Calculated properties

compound, system, method, remark, result
neutral Ne atom interacting with a neutral Au atom in vacuum, "ΔE = E_pair − ΣE_atom, lowest electronic state identified", scalar-relativistic MP2, not checked against measurements, energy relative to the separated atoms at R = 2.2 Å 0.691 eV; energy relative to the separated atoms at R = 2.4 Å 0.342 eV; energy relative to the separated atoms at R = 2.6 Å 0.162 eV; energy relative to the separated atoms at R = 2.8 Å 0.071 eV
neutral P atom interacting with a neutral I atom in vacuum, "ΔE = E_pair − ΣE_atom, lowest electronic state identified", scalar-relativistic ωB97M-V, not checked against measurements, energy relative to the separated atoms at R = 1.2 Å 68.22 eV; energy relative to the separated atoms at R = 1.3 Å 46.18 eV; energy relative to the separated atoms at R = 1.4 Å 30.41 eV; energy relative to the separated atoms at R = 1.5 Å 19.30 eV; energy relative to the separated atoms at R = 1.6 Å 11.60 eV; energy relative to the separated atoms at R = 1.8 Å 2.884 eV
neutral S atom interacting with a neutral Fe atom in vacuum, "ΔE = E_pair − ΣE_atom, lowest electronic state identified", scalar-relativistic Hartree-Fock, not checked against measurements, energy relative to the separated atoms at R = 1.1 Å 41.28 eV; energy relative to the separated atoms at R = 1.2 Å 27.42 eV; energy relative to the separated atoms at R = 1.3 Å 17.93 eV; energy relative to the separated atoms at R = 1.4 Å 11.34 eV; energy relative to the separated atoms at R = 1.5 Å 6.874 eV; energy relative to the separated atoms at R = 1.6 Å 3.871 eV
an isolated pair of neutral Ar and Nb atoms, "lowest electronic state found, relative to the separate atoms", scalar-relativistic CCSD(T), not checked against measurements, energy relative to the separated atoms at R = 2.4 Å 0.296 eV; energy relative to the separated atoms at R = 2.6 Å 0.074 eV; energy relative to the separated atoms at R = 2.8 Å 0.003 eV
neutral Ti atom interacting with a neutral Y atom in vacuum, "ΔE = E_pair − ΣE_atom, lowest electronic state identified", scalar-relativistic r2SCAN, not checked against measurements, energy relative to the separated atoms at R = 0.6 Å 852.7 eV; energy relative to the separated atoms at R = 0.7 Å 515.1 eV; energy relative to the separated atoms at R = 0.8 Å 314.7 eV
neutral Cu atom interacting with a neutral Ge atom in vacuum, "ΔE = E_pair − ΣE_atom, lowest electronic state identified", scalar-relativistic PBE0, not checked against measurements, energy relative to the separated atoms at R = 1.2 Å 35.23 eV; energy relative to the separated atoms at R = 1.3 Å 21.36 eV; energy relative to the separated atoms at R = 1.4 Å 12.76 eV; energy relative to the separated atoms at R = 1.5 Å 7.319 eV; energy relative to the separated atoms at R = 1.6 Å 3.672 eV; energy relative to the separated atoms at R = 1.8 Å -0.154 eV
an isolated pair of neutral Cu and Br atoms, "lowest electronic state found, relative to the separate atoms", scalar-relativistic LDA, not checked against measurements, energy relative to the separated atoms at R = 1.2 Å 35.12 eV; energy relative to the separated atoms at R = 1.3 Å 20.34 eV; energy relative to the separated atoms at R = 1.4 Å 10.90 eV; energy relative to the separated atoms at R = 1.5 Å 4.853 eV; energy relative to the separated atoms at R = 1.6 Å 1.017 eV; energy relative to the separated atoms at R = 1.8 Å -2.788 eV
an isolated pair of neutral Si and P atoms, "lowest electronic state found, relative to the separate atoms", scalar-relativistic Hartree-Fock, not checked against measurements, energy relative to the separated atoms at R = 0.4 Å 1037.7 eV; energy relative to the separated atoms at R = 0.45 Å 785.6 eV; energy relative to the separated atoms at R = 0.5 Å 578.7 eV; energy relative to the separated atoms at R = 0.6 Å 328.6 eV; energy relative to the separated atoms at R = 0.7 Å 199.7 eV; energy relative to the separated atoms at R = 0.8 Å 128.6 eV
an isolated pair of neutral H and Cu atoms, "lowest electronic state found, relative to the separate atoms", scalar-relativistic LDA, not checked against measurements, energy relative to the separated atoms at R = 1.2 Å -2.761 eV
neutral Ru atom interacting with a neutral Rh atom in vacuum, "ΔE = E_pair − ΣE_atom, lowest electronic state identified", scalar-relativistic ωB97M-V, not checked against measurements, energy relative to the separated atoms at R = 1.3 Å 38.74 eV; energy relative to the separated atoms at R = 1.4 Å 21.97 eV; energy relative to the separated atoms at R = 1.5 Å 12.04 eV; energy relative to the separated atoms at R = 1.6 Å 6.122 eV; energy relative to the separated atoms at R = 1.8 Å 0.468 eV; energy relative to the separated atoms at R = 2 Å -1.414 eV
neutral Pd atom interacting with a neutral Sn atom in vacuum, "ΔE = E_pair − ΣE_atom, lowest electronic state identified", scalar-relativistic CCSD(T), not checked against measurements, energy relative to the separated atoms at R = 0.7 Å 1068.8 eV; energy relative to the separated atoms at R = 0.8 Å 638.3 eV; energy relative to the separated atoms at R = 0.9 Å 401.1 eV; energy relative to the separated atoms at R = 1 Å 258.4 eV; energy relative to the separated atoms at R = 1.1 Å 168.4 eV; energy relative to the separated atoms at R = 1.2 Å 109.2 eV
neutral Y atom interacting with a neutral Lu atom in vacuum, "ΔE = E_pair − ΣE_atom, lowest electronic state identified", scalar-relativistic PBE0, not checked against measurements, energy relative to the separated atoms at R = 1.4 Å 38.87 eV; energy relative to the separated atoms at R = 1.5 Å 25.71 eV; energy relative to the separated atoms at R = 1.6 Å 17.01 eV; energy relative to the separated atoms at R = 1.8 Å 7.275 eV; energy relative to the separated atoms at R = 2 Å 2.649 eV; energy relative to the separated atoms at R = 2.2 Å 0.727 eV
an isolated pair of neutral Ar and Sb atoms, "lowest electronic state found, relative to the separate atoms", scalar-relativistic Hartree-Fock, not checked against measurements, energy relative to the separated atoms at R = 2 Å 5.905 eV; energy relative to the separated atoms at R = 2.2 Å 3.873 eV; energy relative to the separated atoms at R = 2.4 Å 2.672 eV; energy relative to the separated atoms at R = 2.6 Å 1.618 eV; energy relative to the separated atoms at R = 2.8 Å 0.973 eV; energy relative to the separated atoms at R = 3 Å 0.581 eV
an isolated pair of neutral Na and Ga atoms, "lowest electronic state found, relative to the separate atoms", scalar-relativistic CCSD(T), not checked against measurements, energy relative to the separated atoms at R = 0.15 Å 11354.8 eV; energy relative to the separated atoms at R = 0.2 Å 6527.7 eV; energy relative to the separated atoms at R = 0.25 Å 4172.8 eV; energy relative to the separated atoms at R = 0.3 Å 2734.2 eV; energy relative to the separated atoms at R = 0.35 Å 1848.6 eV; energy relative to the separated atoms at R = 0.4 Å 1291.4 eV
an isolated pair of neutral Cr and Se atoms, "lowest electronic state found, relative to the separate atoms", scalar-relativistic ωB97M-V, not checked against measurements, energy relative to the separated atoms at R = 2 Å -2.045 eV
an isolated pair of neutral Tc and La atoms, "lowest electronic state found, relative to the separate atoms", scalar-relativistic PBE0, not checked against measurements, energy relative to the separated atoms at R = 0.8 Å 646.9 eV; energy relative to the separated atoms at R = 0.9 Å 406.9 eV; energy relative to the separated atoms at R = 1 Å 254.0 eV; energy relative to the separated atoms at R = 1.1 Å 156.4 eV; energy relative to the separated atoms at R = 1.2 Å 94.95 eV; energy relative to the separated atoms at R = 1.3 Å 56.52 eV
an isolated pair of neutral Sc and Cr atoms, "lowest electronic state found, relative to the separate atoms", scalar-relativistic r2SCAN, not checked against measurements, energy relative to the separated atoms at R = 1.1 Å 36.75 eV; energy relative to the separated atoms at R = 1.2 Å 21.77 eV; energy relative to the separated atoms at R = 1.3 Å 12.45 eV; energy relative to the separated atoms at R = 1.4 Å 6.730 eV; energy relative to the separated atoms at R = 1.5 Å 3.193 eV; energy relative to the separated atoms at R = 1.6 Å 1.269 eV
an isolated pair of neutral Zn and Br atoms, "lowest electronic state found, relative to the separate atoms", scalar-relativistic CCSD(T), not checked against measurements, energy relative to the separated atoms at R = 0.8 Å 306.0 eV; energy relative to the separated atoms at R = 0.9 Å 179.1 eV; energy relative to the separated atoms at R = 1 Å 109.3 eV; energy relative to the separated atoms at R = 1.1 Å 68.75 eV; energy relative to the separated atoms at R = 1.2 Å 43.82 eV; energy relative to the separated atoms at R = 1.3 Å 27.85 eV
neutral Zr atom interacting with a neutral Ta atom in vacuum, "ΔE = E_pair − ΣE_atom, lowest electronic state identified", scalar-relativistic CCSD(T), "not checked against measurements; lacks spin-orbit coupling, which matters here; less sure, as one determinant describes the pair poorly", energy relative to the separated atoms at R = 2 Å -2.437 eV
neutral H atom interacting with a neutral Si atom in vacuum, "ΔE = E_pair − ΣE_atom, lowest electronic state identified", scalar-relativistic MP2, not checked against measurements, energy relative to the separated atoms at R = 0.6 Å 35.00 eV; energy relative to the separated atoms at R = 0.7 Å 20.79 eV; energy relative to the separated atoms at R = 0.8 Å 11.60 eV; energy relative to the separated atoms at R = 0.9 Å 5.712 eV; energy relative to the separated atoms at R = 1 Å 1.991 eV; energy relative to the separated atoms at R = 1.1 Å -0.315 eV
an isolated pair of neutral As and Zr atoms, "lowest electronic state found, relative to the separate atoms", scalar-relativistic LDA, not checked against measurements, energy relative to the separated atoms at R = 2.2 Å -4.984 eV
neutral Se atom interacting with a neutral Xe atom in vacuum, "ΔE = E_pair − ΣE_atom, lowest electronic state identified", scalar-relativistic ωB97M-V, not checked against measurements, energy relative to the separated atoms at R = 1.3 Å 71.73 eV; energy relative to the separated atoms at R = 1.4 Å 49.09 eV; energy relative to the separated atoms at R = 1.5 Å 33.33 eV; energy relative to the separated atoms at R = 1.6 Å 22.42 eV; energy relative to the separated atoms at R = 1.8 Å 9.851 eV; energy relative to the separated atoms at R = 2 Å 4.170 eV
neutral Li atom interacting with a neutral Sb atom in vacuum, "ΔE = E_pair − ΣE_atom, lowest electronic state identified", scalar-relativistic PBE0, not checked against measurements, energy relative to the separated atoms at R = 1.4 Å 8.117 eV; energy relative to the separated atoms at R = 1.5 Å 5.871 eV; energy relative to the separated atoms at R = 1.6 Å 3.992 eV; energy relative to the separated atoms at R = 1.8 Å 1.383 eV; energy relative to the separated atoms at R = 2 Å -0.134 eV; energy relative to the separated atoms at R = 2.2 Å -1.054 eV
neutral Ar atom interacting with a neutral Cu atom in vacuum, "ΔE = E_pair − ΣE_atom, lowest electronic state identified", scalar-relativistic PBE0, not checked against measurements, energy relative to the separated atoms at R = 0.5 Å 1004.2 eV; energy relative to the separated atoms at R = 0.6 Å 543.6 eV; energy relative to the separated atoms at R = 0.7 Å 299.9 eV; energy relative to the separated atoms at R = 0.8 Å 175.5 eV; energy relative to the separated atoms at R = 0.9 Å 108.6 eV; energy relative to the separated atoms at R = 1 Å 69.73 eV
neutral Zn atom interacting with a neutral Ir atom in vacuum, "ΔE = E_pair − ΣE_atom, lowest electronic state identified", scalar-relativistic LDA, not checked against measurements, energy relative to the separated atoms at R = 0.35 Å 8028.6 eV; energy relative to the separated atoms at R = 0.4 Å 5445.9 eV; energy relative to the separated atoms at R = 0.45 Å 3826.3 eV; energy relative to the separated atoms at R = 0.5 Å 2749.8 eV; energy relative to the separated atoms at R = 0.6 Å 1445.4 eV; energy relative to the separated atoms at R = 0.7 Å 785.9 eV
neutral C atom interacting with a neutral As atom in vacuum, "ΔE = E_pair − ΣE_atom, lowest electronic state identified", scalar-relativistic LDA, not checked against measurements, energy relative to the separated atoms at R = 0.4 Å 808.7 eV; energy relative to the separated atoms at R = 0.45 Å 573.8 eV; energy relative to the separated atoms at R = 0.5 Å 415.1 eV; energy relative to the separated atoms at R = 0.6 Å 230.6 eV; energy relative to the separated atoms at R = 0.7 Å 136.6 eV; energy relative to the separated atoms at R = 0.8 Å 83.44 eV
neutral Cl atom interacting with a neutral Lu atom in vacuum, "ΔE = E_pair − ΣE_atom, lowest electronic state identified", scalar-relativistic ωB97M-V, not checked against measurements, energy relative to the separated atoms at R = 0.3 Å 7075.5 eV; energy relative to the separated atoms at R = 0.35 Å 4722.3 eV; energy relative to the separated atoms at R = 0.4 Å 3270.7 eV; energy relative to the separated atoms at R = 0.45 Å 2310.8 eV; energy relative to the separated atoms at R = 0.5 Å 1652.0 eV; energy relative to the separated atoms at R = 0.6 Å 895.4 eV
an isolated pair of neutral Hf and W atoms, "lowest electronic state found, relative to the separate atoms", scalar-relativistic Hartree-Fock, not checked against measurements, energy relative to the separated atoms at R = 0.9 Å 440.4 eV; energy relative to the separated atoms at R = 1 Å 262.0 eV
neutral N atom interacting with a neutral As atom in vacuum, "ΔE = E_pair − ΣE_atom, lowest electronic state identified", scalar-relativistic CCSD(T), not checked against measurements, energy relative to the separated atoms at R = 0.125 Å 10920.7 eV; energy relative to the separated atoms at R = 0.15 Å 7858.4 eV; energy relative to the separated atoms at R = 0.2 Å 4477.8 eV; energy relative to the separated atoms at R = 0.25 Å 2833.2 eV; energy relative to the separated atoms at R = 0.3 Å 1931.7 eV; energy relative to the separated atoms at R = 0.35 Å 1326.1 eV
neutral Al atom interacting with a neutral Se atom in vacuum, "ΔE = E_pair − ΣE_atom, lowest electronic state identified", scalar-relativistic ωB97M-V, not checked against measurements; the basis may hold a barely bound electron too tightly, energy relative to the separated atoms at R = 0.6 Å 521.0 eV
neutral Si atom interacting with a neutral In atom in vacuum, "ΔE = E_pair − ΣE_atom, lowest electronic state identified", scalar-relativistic MP2, not checked against measurements, energy relative to the separated atoms at R = 2 Å -0.084 eV; energy relative to the separated atoms at R = 2.2 Å -1.547 eV
neutral Se atom interacting with a neutral Hf atom in vacuum, "ΔE = E_pair − ΣE_atom, lowest electronic state identified", scalar-relativistic CCSD(T), not checked against measurements, energy relative to the separated atoms at R = 0.35 Å 8432.9 eV; energy relative to the separated atoms at R = 0.6 Å 1531.0 eV; energy relative to the separated atoms at R = 0.7 Å 843.3 eV; energy relative to the separated atoms at R = 0.8 Å 496.2 eV; energy relative to the separated atoms at R = 0.9 Å 306.5 eV